DFT results

formula, case, theory, remark, result
clean Si(001)-2×1 (4-dimer supercell), "reaction Si2H6(g) → SiH3* + SiH3* (dissociative adsorption; the two halves go to facing atoms of two dimer rows) at whichever two nearby dimer atoms give the lowest path (bare Si and bare Si), slab model with a 1.18 nm² lateral cell", r²SCAN+rVV10, "this method missed its lab check on barriers; a spin crossing wasn't calculated; a state with two lone dangling bonds may have a lower, spin-polarized form; its electronic state is in doubt", reverse barrier 2.14 eV
O vacancy near the amorphous Al2O3/amorphous InGaZnO4 interface, "2.4 Å into the amorphous InGaZnO4 from interface 1, total charge 0, reaction: the O vacancy + H2 → 2 H on its cations", DFT-r2SCAN, one path at one site in one model; the H2 is bound to the site; may include a change elsewhere in the stack; not checked against measurements, reverse barrier 1.51 eV
β-Si3N4(0001) slab capped with 6.0 NH2/nm² and 6.0 NH/nm², "etch step (*N)2(*NH)SiBr + HF(g) + H2O(g) → (*N)2SiBrF···*NH2 + H2O(g) (HF adding across the Si-N back bond (to *NH), with H2O as the proton's relay), simulation box with 1.50 nm² in-plane area", HSE06-D3(BJ)//r²SCAN+rVV10 with a CCSD(T) cluster correction, r2SCAN+rVV10 missed its lab check on barriers; other bonds change too; the product isn't quite the equation's, reverse barrier (from the adsorbed products) 2.37 eV
"near-interface Si dangling bond (back bonds: 2 Si, 1 O) in Al2O3 on Si(001)", "0.6 Å into the Si from interface 1, the upper (001) face of Si against Al2O3, total charge 0, reaction: Si• + NH3 → Si-NH2 + H", DFT-HSE06, "one path at one site in one model; the bonds that change differ from those named; the released atom ends up bonded, not free; not checked against measurements", reverse barrier 0.26 eV
near-interface C dangling bond with three Si back-bonds at Al2O3/4H-SiC(0001), "1.0 Å into the 4H-SiC from interface 2, the C face, (000-1), of 4H-SiC against Al2O3, total charge 0, reaction: C-H → bare C + H in a nearby bond", RPBE, one path at one site in one model; the products have a lower arrangement; the same calculation in HSE06 missed its lab check, reverse barrier 1.25 eV; reaction energy (final less initial state) 1.65 eV
α-quartz SiO2(0001) with 9.7 Q2 silanols (OH groups) per nm², "etch step (*O)2SiF2 + HCl(g) → (*O)SiClF2 + *OH (HCl breaking the Si-O back bond), periodic surface cell, 1.44 nm² in area", rev-vdW-DF2//r²SCAN+rVV10, r2SCAN+rVV10 missed its lab check on barriers; a higher saddle may lie on the way; the saddle covers only a later part of the step; the saddle covers only part of the step, reverse barrier 0.41 eV
Si4O5N2 on Si(001), "Si dangling bond (backed by three Si, a model of the Pb1 centre) near the interface, 1.0 Å into the Si from interface 2, total charge 0, reaction: Si• + H2O → Si-OH + H", LC-ωPBE, "one path at one site in one model; the bonds that change differ from those named; the released atom ends up bonded, not free; not checked against measurements", reverse barrier 0.51 eV
"a C dangling bond (backed by three C, a C on a Si site of the top layer) near the interface of SiO2 on the polar faces of 4H-SiC (model 4)", "0.9 Å into the 4H-SiC from interface 1, the Si face, (0001), of 4H-SiC against SiO2, total charge 0, reaction: C-H + H2O → C-OH + H2", RPBE, one path at one site in one model; the products have a lower arrangement; not checked against measurements, reverse barrier 1.49 eV; reaction energy (final less initial state) 2.91 eV
O vacancy near the amorphous SiO2/amorphous InGaZnO4 interface, "6.4 Å into the amorphous InGaZnO4 from interface 1, total charge 0, reaction: the O vacancy + H2 → 2 H on its cations", HISS, one path at one site in one model; not checked against measurements, reverse barrier 1.56 eV
dangling bond on a Si atom with two Si-Ge bonds and one Si-O bond near the interface of a HfO2/SiO2 gate stack on Si0.75Ge0.25(001) pseudomorphically strained to Si, "0.4 Å into the Si0.75Ge0.25 from interface 4, the lower (001) face of Si0.75Ge0.25 against SiO2, total charge 0, reaction: Si-H + H2O → Si-OH + H2", DFT-r2SCAN, one path at one site in one model; the products have a lower arrangement; not checked against measurements, reverse barrier 1.44 eV; reaction energy (final less initial state) 0.98 eV
near-interfacial Si DB (back bonds to 2 O and 1 Si) in the SiO2/Si0.75Ge0.25(110) structure with Si0.75Ge0.25 constrained in-plane to the Si lattice, "1.4 Å into the amorphous SiO2 from interface 1, total charge 0, reaction: Si• + H2O → Si-OH + H", DFT-HSE06, "one path at one site in one model; the released atom ends up bonded, not free; an end point may not be fully relaxed; more than one step, with one saddle converged; not checked against measurements", reverse barrier 1.06 eV
"germanium dangling bond with two Si back-bonds and one Ge back-bond near the SiO2/Si0.25Ge0.75(001) interface, Si0.25Ge0.75 relaxed", "0.9 Å into the Si0.25Ge0.75 from interface 1, total charge 0, reaction: Ge-H → bare Ge + H in a nearby bond", DFT-HSE06, one path at one site in one model; the products have a lower arrangement; this method missed its lab check, reverse barrier 0.36 eV; reaction energy (final less initial state) 1.84 eV
O vacancy near the amorphous HfO2/amorphous InGaZn4O7 interface, "2.7 Å into the amorphous InGaZn4O7 from interface 1, total charge +1, reaction: H in the O vacancy → the vacancy + H on a nearby anion", DFT-HSE06, one path at one site in one model; not checked against measurements, reverse barrier 1.06 eV
H-covered 4H-SiC(000-1), "reaction H* + H* → H2(g) (recombinative desorption) at two neighbouring top atoms (C-H and C-H), 0.98 nm² cell", HSE06-D3(BJ)//r²SCAN+rVV10, r2SCAN+rVV10 missed its lab check on barriers; a spin crossing wasn't calculated; its electronic state is in doubt, reverse barrier (from the adsorbed products) 0.42 eV
"GaAs(110), with one OH on each top Ga and one H on each top As", "etch step *Ga + *AsH2 + HF(g) → *Ga-F + AsH3(g) (HF turning AsH2 into AsH3; once the site has reacted with 1 HF), 1.35 nm² cell", r²SCAN+rVV10, "not checked against measurements; a higher saddle may lie on the way; a lower path may exist; a surface atom is also pulled from its site; the saddle covers only a later part of the step; the saddle covers only part of the step; the surface is metastable, as it has a lower form", reverse barrier (from the adsorbed products) 0.21 eV
a Ga dangling bond (backed by three N) near the interface of Si3N4 on the polar faces of Al0.25Ga0.75N, "0.6 Å into the Al0.25Ga0.75N from interface 1, the metal face, (0001), of Al0.25Ga0.75N against Si3N4, total charge 0, reaction: Ga-H + HF → Ga-F + H2", HISS, one path at one site in one model; the bonds that change differ from those named; a doubtful saddle; no saddle lies above both ends; not checked against measurements, reverse barrier 2.51 eV
a regular Si-Si bond near the interface of SiO2 on Si0.5Ge0.5(001) strained to Si, "1.6 Å into the Si0.5Ge0.5 from interface 1, total charge 0, reaction: Si-Si + HF → Si-F + H-Si", HISS, one path at one site in one model; the products have a lower arrangement; not checked against measurements, reverse barrier 1.88 eV; reaction energy (final less initial state) 0.32 eV
clean Si(001)-(2×1) under +1.5% biaxial strain, "reaction Sb (second layer) + Si (top layer) → Sb (top layer) + Si (second layer) (direct exchange between the top two layers; the two bonded atoms swap places directly, with no adatom or vacancy to help), slab model with a 2.44 nm² lateral cell", rev-vdW-DF2//r²SCAN+rVV10, not checked against measurements; a bare dimer is flat rather than buckled in some state; a structure isn't fully relaxed; its electronic state is in doubt; on this stretched face a flat dimer may be lower, reverse barrier (from an intermediate) 1.76 eV
GaN(10-10) surface terminated by one NH2 per top-layer Ga and one H per top-layer N, "reaction N-H* + N-GaMe2* → (N)2GaMe* + CH4 (later ligand exchange; following N-H* + GaMe3 → N-GaMe2* + CH4; the grafted Ga is bonded to one N and one NH2 of the surface), slab model with a 0.99 nm² lateral cell", r²SCAN+rVV10, this method missed its lab check on barriers; a lower path may exist; other bonds change too, reverse barrier (from the adsorbed products) 1.17 eV
O vacancy near the amorphous Al2O3/amorphous InGa3Zn2O8 interface, "2.0 Å into the amorphous Al2O3 from interface 1, total charge +1, reaction: H in the O vacancy → the vacancy + H on a nearby anion", HISS, one path at one site in one model; the products have a lower arrangement; not checked against measurements, reverse barrier 1.04 eV; reaction energy (final less initial state) 1.69 eV
a regular O atom near the interface of amorphous HfO2 on amorphous In3GaZn2O8, "2.0 Å into the amorphous HfO2 from interface 1, total charge +1, reaction: O-H → H on another O, sought towards the channel's middle", HISS, "one path at one site in one model; a higher saddle may be missing; more than one step, with one saddle converged; the end differs between HSE06 and r2SCAN; not checked against measurements", reverse barrier 0.74 eV
bare α-Al2O3(0001), "ligand transfer O* + Hhfac → O-H* + hfac*, which hands hfac to a top Al atom (originally bonded to 3 O), 1.37 nm² cell", RPBE//r²SCAN+rVV10, not checked against measurements; a barrierless path may exist; a higher saddle may lie on the way; a lower path may exist; the saddle covers only a later part of the step; the saddle covers only part of the step; the saddle may be that of another motion, reverse barrier -0.04 eV
"OH/H-terminated AlN(10-10) (one OH per surface Al, one H per surface N)", "etch step *Al + *OH + HBr(g) → *Al-Br + H2O(g) (HBr turning OH into H2O), simulation box with 0.93 nm² in-plane area", rev-vdW-DF2//r²SCAN+rVV10, "not checked against measurements; a barrierless path may exist; a higher saddle may lie on the way; the saddle covers only a later part of the step; the saddle covers only part of the step; the surface is metastable, as it has a lower form", reverse barrier (from the adsorbed products) 0.58 eV
clean SrO-terminated (001) surface of tetragonal SrTiO3, "etch step *Sr + *OH + HF(g) → *Sr-F + H2O(g) (HF turning OH into H2O, with its F going to Sr; once the site has reacted with 1 HF), periodic surface cell, 1.21 nm² in area", ωB97M-V//r²SCAN+rVV10, not checked against measurements; a higher saddle may lie on the way; a lower path may exist; the saddle covers only a later part of the step; the saddle covers only part of the step, reverse barrier (from the adsorbed products) 0.37 eV
"an As dangling bond (backed by one As, one Ga and one In) near the interface of Al2O3 on As-terminated In0.5Ga0.5As(001)", "1.3 Å into the In0.5Ga0.5As from interface 1, the upper As-terminated (001) face of In0.5Ga0.5As against Al2O3, total charge 0, reaction: As-H + HF → As-F + H2", DFT-HSE06, "one path at one site in one model; an end point may not be fully relaxed; more than one step, with one saddle converged; not checked against measurements", reverse barrier 1.19 eV
O vacancy near the interface of amorphous Al2O3 on bixbyite In2O3(001), "2.4 Å into the bixbyite In2O3 from interface 1, total charge +2, reaction: H in the O vacancy + H on a nearby anion → the vacancy + H2", HISS, one path at one site in one model; not checked against measurements, reverse barrier 0.24 eV
a Si dangling bond (backed by three Si) near the interface of HfO2 on Si(001), "0.6 Å into the Si from interface 1, the upper (001) face of Si against HfO2, total charge 0, reaction: among the atoms of Si• + HF, a step that breaks Si-Si, Hf-F and O-H and forms Si-F, Si-H and O-Hf", r²SCAN+rVV10, "one path at one site in one model; a more direct path may be much lower; an end point may not be fully relaxed; more than one step, with one saddle converged; the path dips below its end; not checked against measurements", reverse barrier 1.51 eV
otherwise H-covered Ge(001)-2×1, "reaction Ge2H6(g) → GeH3* + GeH3* (dissociative adsorption; GeH3 goes to the Ge atom and GeH3 to the Si atom) at the two atoms of one dimer (bare Ge and bare Si), 2.56 nm² cell", RPBE//r²SCAN+rVV10, r2SCAN+rVV10 missed its lab check on barriers; other bonds change too; the product isn't quite the equation's, reverse barrier 1.03 eV
"threefold-coordinated Ge atom with one dangling bond and three O neighbours, near the interface between GeO2 and Ge(001)", "3.7 Å into the amorphous GeO2 from interface 2, total charge +1, reaction: Ge-H + H on an anion → bare Ge + H2", DFT-r2SCAN, one path at one site in one model; the end is hardly a minimum; not checked against measurements, reverse barrier 0.02 eV; reaction energy (final less initial state) 1.35 eV
Ru(0001) with 1.0 F per nm² on its terrace, "etch step *RuO + *F → RuOF(g) (the Ru is an adatom, and takes F from the terrace), 1.01 nm² cell", rev-vdW-DF2//r²SCAN+rVV10, not checked against measurements; a higher saddle may lie on the way; a structure isn't fully relaxed; the saddle may be that of another motion, reverse barrier (from the adsorbed products) 0.66 eV
oxygen vacancy near the interface between Al2O3 and Ga-terminated GaAs(001), "0.1 Å into the amorphous Al2O3 from interface 1, the upper cation-terminated (001) face of GaAs against Al2O3, total charge +1, reaction: H in the O vacancy → the vacancy + H on a nearby anion", HISS, one path at one site in one model; the products have a lower arrangement; not checked against measurements, reverse barrier 0.57 eV; reaction energy (final less initial state) 1.07 eV
oxygen vacancy near the a-Al2O3/β-Ga2O3(-201) interface, "1.1 Å into the amorphous Al2O3 from interface 1, total charge +2, reaction: H in the O vacancy + H on a nearby anion → the vacancy + H2", DFT-r2SCAN, one path at one site in one model; the products have a lower arrangement; not checked against measurements, reverse barrier 0.13 eV